Calculated properties

formula  space group  case  theory  remark  result
ordered Sn₀.₃₇₅Ge₀.₆₂₅  Cm, monoclinic  +1% isotropic strain within the (001) plane  r2SCAN  without LO-TO splitting  top zone-centre optical mode 258 1/cm
Cu₂GeTe₃  Imm2, orthorhombic  -2% isotropic strain within the (010) plane  r2SCAN  -  V/N 26.1 Å³/atom
Fe3Zn  P-6m2  -  PBEsol  -  V/N 10.6 Å³/atom
Sc₆As₂PSe₃  C2/m, monoclinic  -  PBEsol  -  density of states within about 0.4 eV of the Fermi energy 0.394 states/eV per atom